Calculations on LaZrAg2Sb2 in P-3m1 with DFT-PBEsol yield a formation enthalpy of -0.51 eV atom⁻¹.

Calculations on Pd3Au in Pmm2 with DFT-HSE06 yield a DOS near EF (about ±0.2 eV) of 0.958 states/eV per atom.

With DFT-PBEsol, we obtain for HfTiAg in P4/nmm a formation enthalpy of -0.08 eV atom⁻¹.

With DFT-HSE06, we obtain for MnNi5 in Cmmm a formation enthalpy of -0.20 eV atom⁻¹.

Calculations on Ag4IClBr2 in I-4 with HISS yield a calculated band-gap energy of 3.00 eV.

With rMS-RPBEl, we obtain for BaMg2Se3 in Immm an average volume per atom of 27.3 Å³ per atom.

Calculations on Rb2CaMgF6 in Fm-3m with DFT-r2SCAN (remark: doubtful) yield a directional harmonic mean hole mass ⟨1/mh*⟩⁻¹ of 3.325 m₀.

With optB88-vdW, we obtain for strontiofluorite (SrF2) a calculated band-gap energy of 6.84 eV.

Calculations on BaSrCa2Cu in P4/mmm with HSE12 yield a calculated band-gap energy of 0.00 eV.

With DFT-PBEsol, we obtain for NaAg2BiBr3Cl3 in P1 (remark: without LO-TO splitting) an ω_max(Γ) of 228 cm^-1.

Calculations on CTi2 in P-3m1 with optB86b-vdW yield a ρλ figure of merit for c-axis transport of 27.93 10⁻¹⁶ Ω m².

Calculations on AgPd in P3m1 with DFT-PBEsol yield a DOS near EF (about ±0.2 eV) of 0.750 states/eV per atom, a mean Fermi velocity ⟨vF⟩ of 4.285 10⁵ m/s, a direction-averaged Drude plasma frequency of 5.740 eV, an unscreened plasma energy in the basal plane of 6.102 eV, an intraband plasma energy for polarisation parallel to the c axis of 4.938 eV and an orientationally averaged ρλ figure of merit of 9.080 10⁻¹⁶ Ω m².

With DFT-r2SCAN, we obtain for Mg4InGaAs2N8 in Pm a wavenumber of the lowest-lying optical phonon at the Brillouin zone centre (negative if imaginary) of 113.1 cm^-1, an average high-frequency dielectric constant of 4.847 and a polarization-averaged long-wavelength refractive index of 2.201.

Calculations on Cu2SiS3 in Cmc21 (+1.5% (010) biaxial strain) with DFT-r2SCAN yield an average volume per atom of 17.8 Å³ per atom.

With DFT-HSE06, we obtain for Ba2OsBiO6 in R-3 (+0.75% uniaxial strain along [1-100]) (remark: not the ground state) a maximum spin magnetic moment on a single atom of 1.695 μB, an E_strained − E_unstrained of 0.094 meV atom⁻¹ and a uniaxial tensile stress (negative in compression) of 0.722 GPa.

Calculations on Ba2SrZn2 in P-3m1 with MACE-MPA-0 (machine-learned potential) yield a Hill-averaged shear modulus GH of 10.73 GPa, a Young's modulus (Voigt–Reuss–Hill average) of 27.15 GPa, a stiffness matrix element C11 of 36.97 GPa, a stiffness matrix element C12 of 14.28 GPa, a stiffness matrix element C13 of 12.38 GPa and a stiffness matrix element C33 of 25.00 GPa.

With MS2, we obtain for TaPd3 in Fmmm a DOS near EF (about ±0.4 eV) of 0.386 states/eV per atom.

Calculations on RhPt5 in Cmmm (+1.5% (010) biaxial strain) with DFT-PBEsol (remark: without LO-TO splitting) yield an ω_max(Γ) of 197 cm^-1.

With DFT-HSE06, we obtain for PdPt5Ag2 in Immm a wavenumber of the lowest-lying optical phonon at the Brillouin zone centre (negative if imaginary) of 79.32 cm^-1.

With DFT-HSE06, we obtain for Ta4ZrNbW2Co4 in Amm2 (+0.75% (001) biaxial strain) a DOS near EF (about ±0.4 eV) of 0.626 states/eV per atom, an E_strained − E_unstrained of 1.178 meV atom⁻¹ and a mean in-plane stress (negative in compression) of 1.542 GPa.

With DFT-r2SCAN, we obtain for Be2Al2Si2P5N in P1 (under uniaxial strain of -3.6% in the [100] direction, other dimensions fixed) (remark: without LO-TO splitting) an ω_max(Γ) of 705 cm^-1.

With DFT-HSE06, we obtain for Heusler MnIr2Ga a formation enthalpy of -0.57 eV atom⁻¹.

With HSE12s, we obtain for AcLaTl2S4 in P2/m (remark: doubtful) a me* of 1.33 m₀.

With r2SCAN+rVV10, we obtain for Mg6Hf2ZrIn3 in C2/m (pressurized to 4 GPa) an average volume per atom of 19.9 Å³ per atom.

With DFT-r2SCAN, we obtain for Y2Al in I4/mcm (same cell size and shape as Y2Ga) a DOS near EF (about ±0.2 eV) of 1.279 states/eV per atom, a direction-averaged Drude plasma frequency of 3.179 eV, an unscreened plasma energy in the basal plane of 2.682 eV, an intraband plasma energy for polarisation parallel to the c axis of 3.992 eV, an orientationally averaged ρλ figure of merit of 15.55 10⁻¹⁶ Ω m² and a basal-plane ρλ of 17.59 10⁻¹⁶ Ω m².

With DFT-PBEsol, we obtain for SrB2SiO6 in R-3 a stiffness matrix element C33 of 143.4 GPa, a stiffness matrix element C44 of 43.19 GPa, a νH of 0.290, a vL (polycrystal) of 7.721 km/s, a polycrystalline shear wave velocity of 4.200 km/s and a Debye temperature from elastic wave velocities of 644.4 K.

Calculations on In3Al2P4Sb in R3m (+3% biaxial strain in the (0001) plane) with DFT (LDA) yield a DOS near EF (about ±0.2 eV) of 0.032 states/eV per atom.

With HSE03, we obtain for Zr3ZnC in Pm-3m an average volume per atom of 18.3 Å³ per atom.

With vdW-DF-cx, we obtain for WInO4 in Cmmm a wavenumber of the lowest-lying optical phonon at the Brillouin zone centre (negative if imaginary) of 71.39 cm^-1.

Calculations on SnTe3 in P4/mmm with DFT-PBEsol (remark: doubtful) yield a DOS near EF (about ±0.2 eV) of 0.519 states/eV per atom and a mean Fermi velocity ⟨vF⟩ of 9.367 10⁵ m/s.

With DFT-HSE06, we obtain for AuAg2 in C2/m (-2.25% (001) biaxial strain) a DOS near EF (about ±0.2 eV) of 0.220 states/eV per atom, an E_strained − E_unstrained of 9.495 meV atom⁻¹ and a mean in-plane stress (negative in compression) of -3.875 GPa.

Calculations on MgZn3Se4 in R3m (same cell size and shape as CdZn3Se4) with DFT-HSE06 yield a calculated band-gap energy of 2.39 eV.